* an isolated pair of neutral Li and Ba atoms, lowest electronic state found, spin-unrestricted: scalar-relativistic MP2 (remark: unlike r2SCAN's) net number of unpaired spins at a separation of 0.1 Å 5, net number of unpaired spins at a separation of 0.4 Å 1, net number of unpaired spins at a separation of 2.4 Å 1
* isolated neutral Na–S atom pair, lowest-energy state found, separate α and β spatial orbitals: scalar-relativistic r2SCAN net number of unpaired spins at a separation of 1.5 Å 1, net number of unpaired spins at a separation of 1.6 Å 1, net number of unpaired spins at a separation of 1.8 Å 1, net number of unpaired spins at a separation of 2 Å 1, net number of unpaired spins at a separation of 2.2 Å 1
* isolated neutral Cl–Zr atom pair, lowest-energy state found, separate α and β spatial orbitals: scalar-relativistic LDA (remark: unlike r2SCAN's) net number of unpaired spins at a separation of 0.3 Å 1, net number of unpaired spins at a separation of 1 Å 1, net number of unpaired spins at a separation of 1.3 Å 1, net number of unpaired spins at a separation of 2 Å 1
* isolated neutral N–Ti atom pair, lowest-energy state found, separate α and β spatial orbitals: scalar-relativistic r2SCAN net number of unpaired spins at a separation of 1.4 Å 1
* pair of neutral Mo atoms in vacuum, lowest-energy state found, separate α and β spatial orbitals: scalar-relativistic LDA (remark: unlike r2SCAN's) net number of unpaired spins at a separation of 0.3 Å 0.00, net number of unpaired spins at a separation of 0.4 Å 2, net number of unpaired spins at a separation of 0.5 Å 0.00, net number of unpaired spins at a separation of 0.7 Å 0.00
* isolated neutral Al–Ir atom pair, lowest-energy state found, separate α and β spatial orbitals: scalar-relativistic LDA (remark: unlike r2SCAN's) net number of unpaired spins at a separation of 1.6 Å 0.00
* isolated neutral C–Br atom pair, lowest-energy state found, separate α and β spatial orbitals: scalar-relativistic r2SCAN net number of unpaired spins at a separation of 0.9 Å 1, net number of unpaired spins at a separation of 1 Å 1, net number of unpaired spins at a separation of 1.1 Å 1, net number of unpaired spins at a separation of 1.2 Å 1, net number of unpaired spins at a separation of 1.3 Å 1, net number of unpaired spins at a separation of 1.4 Å 1
* isolated neutral La–Lu atom pair, lowest-energy state found, separate α and β spatial orbitals: scalar-relativistic PBE0 (remark: unlike r2SCAN's) net number of unpaired spins at a separation of 0.6 Å 2, net number of unpaired spins at a separation of 0.7 Å 2, net number of unpaired spins at a separation of 2.4 Å 0.00
* isolated neutral Rb–Hg atom pair, lowest-energy state found, separate α and β spatial orbitals: scalar-relativistic r2SCAN net number of unpaired spins at a separation of 0.8 Å 1, net number of unpaired spins at a separation of 0.9 Å 1, net number of unpaired spins at a separation of 1 Å 1, net number of unpaired spins at a separation of 1.1 Å 1, net number of unpaired spins at a separation of 1.2 Å 1, net number of unpaired spins at a separation of 1.3 Å 1
* isolated neutral Hg–Pb atom pair, lowest-energy state found, separate α and β spatial orbitals: scalar-relativistic LDA (remark: unlike r2SCAN's) net number of unpaired spins at a separation of 0.6 Å 4
* isolated neutral Ca–Pb atom pair, lowest-energy state found, separate α and β spatial orbitals: scalar-relativistic CCSD(T) (remark: unlike r2SCAN's) net number of unpaired spins at a separation of 1 Å 0.00
* isolated neutral Se–Sn atom pair, lowest-energy state found, separate α and β spatial orbitals: scalar-relativistic r2SCAN net number of unpaired spins at a separation of 1.4 Å 0.00, net number of unpaired spins at a separation of 1.5 Å 0.00, net number of unpaired spins at a separation of 1.6 Å 0.00, net number of unpaired spins at a separation of 1.8 Å 0.00, net number of unpaired spins at a separation of 2 Å 0.00, net number of unpaired spins at a separation of 2.2 Å 0.00
* isolated neutral K–Fe atom pair, lowest-energy state found, separate α and β spatial orbitals: scalar-relativistic Hartree-Fock (remark: unlike r2SCAN's) net number of unpaired spins at a separation of 1.3 Å 3, net number of unpaired spins at a separation of 1.4 Å 3, net number of unpaired spins at a separation of 1.5 Å 3, net number of unpaired spins at a separation of 1.6 Å 3, net number of unpaired spins at a separation of 2 Å 5, net number of unpaired spins at a separation of 2.2 Å 5
* an isolated pair of neutral Ar and Te atoms, lowest electronic state found, spin-unrestricted: scalar-relativistic r2SCAN net number of unpaired spins at a separation of 0.6 Å 4, net number of unpaired spins at a separation of 0.7 Å 4, net number of unpaired spins at a separation of 0.8 Å 4, net number of unpaired spins at a separation of 0.9 Å 2, net number of unpaired spins at a separation of 1 Å 0.00, net number of unpaired spins at a separation of 1.1 Å 0.00
* an isolated pair of neutral V and Ta atoms, lowest electronic state found, spin-unrestricted: scalar-relativistic r2SCAN net number of unpaired spins at a separation of 0.7 Å 0.00, net number of unpaired spins at a separation of 0.8 Å 0.00, net number of unpaired spins at a separation of 0.9 Å 0.00, net number of unpaired spins at a separation of 1 Å 0.00, net number of unpaired spins at a separation of 1.1 Å 0.00, net number of unpaired spins at a separation of 1.2 Å 0.00
* isolated neutral Si–La atom pair, lowest-energy state found, separate α and β spatial orbitals: scalar-relativistic PBE0 (remark: unlike r2SCAN's) net number of unpaired spins at a separation of 0.25 Å 5, net number of unpaired spins at a separation of 0.3 Å 5
* isolated neutral Li–Fe atom pair, lowest-energy state found, separate α and β spatial orbitals: scalar-relativistic Hartree-Fock (remark: unlike r2SCAN's) net number of unpaired spins at a separation of 0.8 Å 3, net number of unpaired spins at a separation of 0.9 Å 3, net number of unpaired spins at a separation of 1 Å 3
* isolated neutral S–Ru atom pair, lowest-energy state found, separate α and β spatial orbitals: scalar-relativistic ωB97M-V (remark: unlike r2SCAN's) net number of unpaired spins at a separation of 1.6 Å 0.00
* isolated neutral Si–Sn atom pair, lowest-energy state found, separate α and β spatial orbitals: scalar-relativistic r2SCAN net number of unpaired spins at a separation of 1.3 Å 0.00, net number of unpaired spins at a separation of 1.4 Å 0.00, net number of unpaired spins at a separation of 1.5 Å 0.00, net number of unpaired spins at a separation of 1.6 Å 0.00, net number of unpaired spins at a separation of 1.8 Å 0.00, net number of unpaired spins at a separation of 2 Å 2
* an isolated pair of neutral He and Co atoms, lowest electronic state found, spin-unrestricted: scalar-relativistic LDA (remark: unlike r2SCAN's) net number of unpaired spins at a separation of 1.4 Å 1
* isolated neutral Te–Xe atom pair, lowest-energy state found, separate α and β spatial orbitals: scalar-relativistic Hartree-Fock (remark: unlike r2SCAN's) net number of unpaired spins at a separation of 0.4 Å 4, net number of unpaired spins at a separation of 0.6 Å 2, net number of unpaired spins at a separation of 2.8 Å 2
* isolated neutral N–Sc atom pair, lowest-energy state found, separate α and β spatial orbitals: scalar-relativistic CCSD(T) (remark: unlike r2SCAN's) net number of unpaired spins at a separation of 0.4 Å 2, net number of unpaired spins at a separation of 0.45 Å 2
* pair of neutral Pd atoms in vacuum, lowest-energy state found, separate α and β spatial orbitals: scalar-relativistic PBE0 (remark: unlike r2SCAN's) net number of unpaired spins at a separation of 0.8 Å 2, net number of unpaired spins at a separation of 1.4 Å 0.00
* isolated neutral Ti–Au atom pair, lowest-energy state found, separate α and β spatial orbitals: scalar-relativistic LDA (remark: unlike r2SCAN's) net number of unpaired spins at a separation of 0.35 Å 1, net number of unpaired spins at a separation of 0.5 Å 1